{"formula": "orthorhombic ordered SrPdSb₀.₂₅As₀.₇₅", "sg": "No. 44", "xc": "HSE06 hybrid DFT", "enthalpy of mixing ΔH_mix from the P63/mmc end members SrPdSb and SrPdAs [meV atom⁻¹]": 5.994}